DFT results

## Mg(CH5N3)6(BH4)2 [R-3]
G₀W₀@r2SCAN, before the exciton results
computed band gap by G0W0, before the exciton: 7.71 eV

## Mo6Ni7 [R-3m]
r²SCAN results
formation energy: -0.01 eV/atom

## ordered Mg0.5Hg0.25Cd0.25S [I-42m]
r2SCAN+rVV10 results
volume: 23.8 Å³/atom

## monocalcium aluminate (CaAl2O4) [P21/m], F substituting for O
the study of a defect in HSE06 (with r2SCAN's lattice and size correction) results
defect's acceptor level by HSE06, above the valence-band top: 5.61 eV
defect's deepest level by HSE06, from the nearer band edge: 1.31 eV
dopant donor level below the conduction-band bottom, by HSE06: 1.31 eV